{"formula": "Ta3N2 (tantalum nitride)", "sg": "No. 194", "xc": "r2SCAN meta-GGA", "crystallographic density Dx [g/cc]": 15.26, "decomposition energy ΔEd (compound minus competing phases) [meV atom⁻¹]": 181, "atomisation energy per atom [eV atom⁻¹]": 7.67, "N(EF) [per eV per atom]": 0.28}
{"formula": "intermetallic Sr2HgPb", "sg": "No. 225", "xc": "r2SCAN+rVV10", "crystallographic density Dx [g/cc]": 7.46, "atomisation energy per atom [eV atom⁻¹]": 2.66}
{"formula": "Ca2YCuOs4O14", "sg": "C2", "xc": "r2SCAN+U", "crystallographic density Dx [g/cc]": 7.74, "decomposition energy ΔEd (compound minus competing phases) [meV atom⁻¹]": 7}
{"formula": "Sc4RuIrCuCd", "sg": "No. 123", "xc": "r2SCAN+rVV10", "crystallographic density Dx [g/cc]": 7.64, "atomisation energy per atom [eV atom⁻¹]": 5.15, "N(EF) [per eV per atom]": 0.512}
{"formula": "Ba2Mg3O5 (barium magnesium oxide)", "sg": "No. 12", "xc": "r2SCAN meta-GGA", "crystallographic density Dx [g/cc]": 5.09, "decomposition energy ΔEd (compound minus competing phases) [meV atom⁻¹]": 82, "atomisation energy per atom [eV atom⁻¹]": 5.15}
{"formula": "Fe2Co4AlGe (iron cobalt aluminum germanide)", "sg": "No. 38", "case": "ISPIN = 1", "xc": "r2SCAN meta-GGA", "crystallographic density Dx [g/cc]": 8.64, "atomisation energy per atom [eV atom⁻¹]": 4.20, "N(EF) [per eV per atom]": 1.825}
{"formula": "2H-TaSe2", "sg": "P63/mmc", "case": "no spin", "xc": "r2SCAN+rVV10", "crystallographic density Dx [g/cc]": 8.38, "atomisation energy per atom [eV atom⁻¹]": 5.51, "N(EF) [per eV per atom]": 0.856, "measured": "TaSe2 (2H, P63/mmc): density = 8.669 g/cm³"}
{"formula": "intermetallic Fe13Co2Rh5", "sg": "No. 139", "xc": "r2SCAN meta-GGA", "crystallographic density Dx [g/cc]": 8.99, "decomposition energy ΔEd (compound minus competing phases) [meV atom⁻¹]": 19, "atomisation energy per atom [eV atom⁻¹]": 5.04, "N(EF) [per eV per atom]": 0.19}
{"formula": "intermetallic Pa2TcGa", "sg": "No. 225", "xc": "r2SCAN meta-GGA", "crystallographic density Dx [g/cc]": 12.53, "decomposition energy ΔEd (compound minus competing phases) [meV atom⁻¹]": 322, "atomisation energy per atom [eV atom⁻¹]": 5.52, "N(EF) [per eV per atom]": 1.47}
{"formula": "Sr5As2S2", "sg": "C2/m", "xc": "r2SCAN meta-GGA", "crystallographic density Dx [g/cc]": 3.55, "decomposition energy ΔEd (compound minus competing phases) [meV atom⁻¹]": 127, "atomisation energy per atom [eV atom⁻¹]": 4.01}
{"formula": "CuSc2O3(TeO3)", "sg": "No. 7", "xc": "r2SCAN+rVV10", "crystallographic density Dx [g/cc]": 5.02, "decomposition energy ΔEd (compound minus competing phases) [meV atom⁻¹]": 99, "atomisation energy per atom [eV atom⁻¹]": 5.60}
{"formula": "ordered GaSb0.5As1.5", "sg": "No. 36", "xc": "r2SCAN+rVV10", "crystallographic density Dx [g/cc]": 5.32, "decomposition energy ΔEd (compound minus competing phases) [meV atom⁻¹]": 55, "atomisation energy per atom [eV atom⁻¹]": 3.25}
{"formula": "Ru3AlSb4", "sg": "Cmc21", "xc": "r2SCAN+rVV10", "crystallographic density Dx [g/cc]": 8.90, "decomposition energy ΔEd (compound minus competing phases) [meV atom⁻¹]": 167, "atomisation energy per atom [eV atom⁻¹]": 4.61, "N(EF) [per eV per atom]": 0.44}
{"formula": "InAlSnO4 (indium aluminum tin oxide)", "sg": "No. 62", "xc": "r2SCAN+rVV10", "crystallographic density Dx [g/cc]": 4.81, "decomposition energy ΔEd (compound minus competing phases) [meV atom⁻¹]": 165, "atomisation energy per atom [eV atom⁻¹]": 5.17}
{"formula": "dimolybdenum trioxide (Mo2O3)", "sg": "No. 206", "xc": "r2SCAN+U", "crystallographic density Dx [g/cc]": 6.41, "decomposition energy ΔEd (compound minus competing phases) [meV atom⁻¹]": 86}
{"formula": "Ti2Fe3Al", "sg": "Cmcm", "xc": "r2SCAN meta-GGA", "crystallographic density Dx [g/cc]": 5.87, "decomposition energy ΔEd (compound minus competing phases) [meV atom⁻¹]": 30, "atomisation energy per atom [eV atom⁻¹]": 4.77, "N(EF) [per eV per atom]": 0.53}